Simulation summary

Al4Pu(100) surface (Imma), 4.4-Å-thick slab; r2SCAN+SOC (remark: not the ground state); work function φ 3.67 eV
GaHg2CuSe4 (Fmm2); GGA-PBEsol; volume per atom 25.0 Å³/atom
LaCu4Si2 (P2/m); r²SCAN; N(E) within ~0.4 eV of EF 0.326 states/eV per atom
Pd (Fm-3m), (311) surface, 8.2 Å film; HSE (remark: doubtful: it includes the strain energy of another functional's geometry); surface formation energy 1.57 J/m2; vs observed: Pd (fcc, Fm-3m): mean surface energy = 2.1 J/m²
hafnium trisulphide (P21/m), gold at the sulfur position (site 1 of 3), site fraction 1/24; r2SCAN+D3(BJ); lattice constant a 5.062 Å; unit-cell parameter b 3.588 Å; c-axis length 9.002 Å; average distance from the dopant atom to the nearest neighboring atom 2.353 Å; relative change in volume per atom -0.708 %
Au5Ta(110) surface (P4/mmm), 8.2-Å-thick slab; r²SCAN; surface formation energy 1.37 J/m2
NbTlBa2O6 (I4/m), mercury at the thallium position, site fraction 1/4; HSE (remark: doubtful: it includes the strain energy of another functional's geometry); ΔE_sub 2.73 eV
Fe2Si8As3P5 (P1); GGA-PBEsol (remark: doubtful); electron band mass 0.34 m0
Sc3ZrGe2C2 (P3m1), Hf substituting for Zr, 1 in 4; SG4; ΔE_sub -0.08 eV
Sc5RuAl4 (P4/mmm); SevenNet-0 (machine-learned potential); bulk modulus B0 85 GPa
SiGe (Pmmn), Al substituting for Si, 1 in 16; PET-MAD-S 1.6 (machine-learned potential); ΔE_sub 0.34 eV
Y2ScIn2 (P4/mbm), (100) surface, 15.6 Å film; PET-MAD-S 1.6 (machine-learned potential); surface formation energy 1.42 J/m2
PtScLiGe (F-43m); r2SCAN0; calculated largest eigenvalue gap in the neighborhood of the Fermi level 2.193 eV; calculated energy gap between occupied and unoccupied states 2.193 eV
Os2U(10-10) surface (P63/mmc), 14.0-Å-thick slab; BEEF-vdW; N(E) within ~0.2 eV of EF 1.951 states/eV per atom
Ni2PdCo3(11-20) surface (P-6m2), 3.8-Å-thick slab; r²SCAN; nearest-neighbor distance averaged over all atoms 2.364 Å; film thickness t from the outermost nuclear positions 2.927 Å; minimum distance between any two atoms 2.215 Å
Sn3TiS7Se (R3m), neutral sulfur monovacancy (site 2 of 3), cell size N_atoms = 24; HSE; calculated largest eigenvalue gap in the neighborhood of the Fermi level 0.549 eV; calculated energy gap between occupied and unoccupied states 0.549 eV
Li6Ba4TaNbN8 (C2); RS-DDH; calculated Eg 3.67 eV
GaInTi4(100) surface (C2/m), 13.5-Å-thick slab; DFT-LDA; work function φ 3.36 eV
marcasite-type NiSe2 (Pnnm), (100) surface, 9.7 Å film; HSE; N(E) within ~0.2 eV of EF 0.495 states/eV per atom
Al6CoSi2 (P-62m); HSE; E_f -0.11 eV/atom
HfZrVS6 (Cm), sheet, 1 layer; DFT-LDA; net spin moment 0.11 μB per atom
Al3GaInP5 (R3m); PET-OMat-S (machine-learned potential); GH 43.59 GPa; Hill-averaged Young's modulus 109.7 GPa; stiffness matrix element C11 139.6 GPa; stiffness matrix element C12 46.59 GPa; stiffness matrix element C13 38.03 GPa; stiffness matrix element C33 155.6 GPa
AuAg4In7 (Amm2), neutral B interstitial, 24-atom cell; r²SCAN; largest displacement of a host atom 0.293 Å
AgCuCa2Te2F2 (P-4m2); SOGGA (remark: doubtful); mh* (harmonic average over directions) 0.421 m0